| formula | space group | functional | result |
|---|---|---|---|
| Al2CuGd3Mg3 | P-62m, no. 189 | r²SCAN | mean Bader basin volume (Gd) 21.7 Å³; mean Bader basin volume (Mg) 9.2 Å³; mean Bader basin volume (Cu) 40.0 Å³; mean Bader basin volume (Al) 38.8 Å³ |
| Au2Ca8Rh3 | Cmmm, no. 65 | r²SCAN | mean Bader basin volume (Ca) 16.1 Å³; mean Bader basin volume (Rh) 39.2 Å³; mean Bader basin volume (Au) 48.4 Å³ |
| BaEuMgTe3 | Cmcm | r²SCAN+rVV10 | mean Bader basin volume (Ba) 29.8 Å³; mean Bader basin volume (Eu) 21.6 Å³; mean Bader basin volume (Mg) 7.2 Å³; mean Bader basin volume (Te) 51.2 Å³ |
| AuPd9Pt2 | P4/mmm, no. 123 | r²SCAN | mean Bader basin volume (Pd) 14.6 Å³; mean Bader basin volume (Pt) 16.9 Å³; mean Bader basin volume (Au) 17.1 Å³ |
| C10H9Cl2N3Zn | P-1, no. 2 | r²SCAN+rVV10 | mean Bader basin volume (Zn) 11.8 Å³; mean Bader basin volume (C) 10.0 Å³; mean Bader basin volume (N) 13.2 Å³; mean Bader basin volume (H) 5.9 Å³; mean Bader basin volume (Cl) 33.1 Å³ |
| Sr2MgAg3In4 | P-4m2 | r²SCAN | mean Bader basin volume (Sr) 21.3 Å³; mean Bader basin volume (Mg) 9.0 Å³; mean Bader basin volume (Ag) 28.0 Å³; mean Bader basin volume (In) 30.8 Å³ |
| RaSb2Cl12 | P1 | r²SCAN+rVV10 | mean Bader basin volume (Ra) 31.2 Å³; mean Bader basin volume (Sb) 12.3 Å³; mean Bader basin volume (Cl) 29.2 Å³ |
| CsHg2I4In | P1, no. 1 | r²SCAN+rVV10 | mean Bader basin volume (Cs) 40.8 Å³; mean Bader basin volume (Hg) 43.5 Å³; mean Bader basin volume (In) 21.2 Å³; mean Bader basin volume (I) 48.5 Å³ |
| F5Ta | C2/c, no. 15 | r²SCAN+rVV10 | mean Bader basin volume (Ta) 8.8 Å³; mean Bader basin volume (F) 14.3 Å³ |
| CdO | Pm-3n | r²SCAN | mean Bader basin volume (Cd) 20.1 Å³; mean Bader basin volume (O) 16.9 Å³ |
| Ta2PdSe4S2 | C2/m | r²SCAN+rVV10 | mean Bader basin volume (Pd) 17.9 Å³; mean Bader basin volume (Ta) 12.6 Å³; mean Bader basin volume (Se) 25.4 Å³; mean Bader basin volume (S) 23.2 Å³ |
| As2BiS4 | P1, no. 1 | r²SCAN+rVV10 | mean Bader basin volume (Bi) 24.1 Å³; mean Bader basin volume (As) 20.1 Å³; mean Bader basin volume (S) 27.1 Å³ |
| La10O3Sn4 | I4/mmm, no. 139 | r²SCAN | mean Bader basin volume (La) 25.1 Å³; mean Bader basin volume (Sn) 44.7 Å³; mean Bader basin volume (O) 12.5 Å³ |
| EuRhIn | Pnma | r²SCAN | mean Bader basin volume (Eu) 19.9 Å³; mean Bader basin volume (Rh) 25.5 Å³; mean Bader basin volume (In) 22.1 Å³ |
| C6H7Br4NTi | P21/c, no. 14 | r²SCAN+rVV10 | mean Bader basin volume (N) 12.1 Å³; mean Bader basin volume (H) 6.3 Å³; mean Bader basin volume (Ti) 9.4 Å³; mean Bader basin volume (C) 10.7 Å³; mean Bader basin volume (Br) 37.7 Å³ |
| Ag4SnSr2Zn3 | P-4m2, no. 115 | r²SCAN | mean Bader basin volume (Sr) 20.1 Å³; mean Bader basin volume (Ag) 25.1 Å³; mean Bader basin volume (Zn) 19.2 Å³; mean Bader basin volume (Sn) 27.0 Å³ |
| MgMn3O8Ti | C2/m, no. 12 | r²SCAN+U | mean Bader basin volume (Mg) 4.5 Å³; mean Bader basin volume (Mn) 8.1 Å³; mean Bader basin volume (Ti) 6.8 Å³; mean Bader basin volume (O) 14.5 Å³ |
| Pd4Pt2Sr | I4/mmm, no. 139 | r²SCAN | mean Bader basin volume (Sr) 16.0 Å³; mean Bader basin volume (Pd) 17.3 Å³; mean Bader basin volume (Pt) 18.5 Å³ |
| CaNaPS4 | P21/m, no. 11 | r²SCAN | mean Bader basin volume (Na) 10.6 Å³; mean Bader basin volume (Ca) 13.7 Å³; mean Bader basin volume (P) 9.7 Å³; mean Bader basin volume (S) 32.0 Å³ |
| C15H18O4S | P-1, no. 2 | r²SCAN+rVV10 | mean Bader basin volume (C) 9.3 Å³; mean Bader basin volume (H) 6.5 Å³; mean Bader basin volume (O) 16.2 Å³; mean Bader basin volume (S) 16.2 Å³ |
| Al2Cu | I41/amd, no. 141 | r²SCAN | mean Bader basin volume (Cu) 18.0 Å³; mean Bader basin volume (Al) 13.2 Å³ |
| DyLiSn | P63mc, no. 186 | r²SCAN | mean Bader basin volume (Li) 3.6 Å³; mean Bader basin volume (Dy) 20.1 Å³; mean Bader basin volume (Sn) 45.3 Å³ |
| PdSZr3 | Cmcm, no. 63 | r²SCAN | mean Bader basin volume (Zr) 16.8 Å³; mean Bader basin volume (Pd) 27.4 Å³; mean Bader basin volume (S) 21.0 Å³ |
| Rb4S8ScU3 | R-3m, no. 166 | r²SCAN+rVV10 | mean Bader basin volume (Rb) 27.1 Å³; mean Bader basin volume (Sc) 11.0 Å³; mean Bader basin volume (U) 21.4 Å³; mean Bader basin volume (S) 31.2 Å³ |
| AuCs5O2Po | P4/mmm, no. 123 | r²SCAN+rVV10 | mean Bader basin volume (Cs) 38.6 Å³; mean Bader basin volume (Au) 35.6 Å³; mean Bader basin volume (Po) 65.2 Å³; mean Bader basin volume (O) 16.1 Å³ |
| Gd2S5Sn | Pbam, no. 55 | r²SCAN | mean Bader basin volume (Gd) 16.3 Å³; mean Bader basin volume (Sn) 14.6 Å³; mean Bader basin volume (S) 24.5 Å³ |
| Au3Ga4MgSr2 | P-4m2, no. 115 | r²SCAN | mean Bader basin volume (Sr) 19.2 Å³; mean Bader basin volume (Mg) 7.4 Å³; mean Bader basin volume (Au) 29.2 Å³; mean Bader basin volume (Ga) 20.8 Å³ |
| AtBiO | P4/nmm, no. 129 | r²SCAN+rVV10 | mean Bader basin volume (Bi) 19.9 Å³; mean Bader basin volume (O) 12.8 Å³; mean Bader basin volume (At) 44.5 Å³ |
| BiPdPt | C2/m, no. 12 | r²SCAN | mean Bader basin volume (Pd) 17.8 Å³; mean Bader basin volume (Pt) 19.4 Å³; mean Bader basin volume (Bi) 23.9 Å³ |
| CsO3 | P21/c, no. 14 | r²SCAN | mean Bader basin volume (Cs) 36.1 Å³; mean Bader basin volume (O) 15.1 Å³ |
| MgGa14Sn | Amm2 | r²SCAN | mean Bader basin volume (Mg) 7.3 Å³; mean Bader basin volume (Ga) 19.7 Å³; mean Bader basin volume (Sn) 25.8 Å³ |
| AlCTaTi | P-6m2, no. 187 | r²SCAN | mean Bader basin volume (Ti) 10.0 Å³; mean Bader basin volume (Ta) 14.8 Å³; mean Bader basin volume (Al) 19.4 Å³; mean Bader basin volume (C) 11.8 Å³ |